Crystal, Symmetry, Functional, Result, experimental value
ordered Cs1.5Na0.5WO4, #164, r2SCAN meta-GGA, ρ_calc 5.27 g cm⁻³; energy relative to the most stable decomposition products 7 meV per atom; cohesive energy 5.35 eV per atom, -
K2CoO2, Ibam, r2SCAN+U, ρ_calc 3.35 g cm⁻³, -
A15 Nb3Al, -, DFT (PBE), ρ_calc 7.24 g cm⁻³; energy relative to the most stable decomposition products 37 meV per atom; cohesive energy 6.28 eV per atom; Fermi-level density of states 1.75 per eV per atom, density = 7.3 g/cm³ (A15)
UTaO5F, #2, r2SCAN meta-GGA, ρ_calc 7.10 g cm⁻³; cohesive energy 6.79 eV per atom, -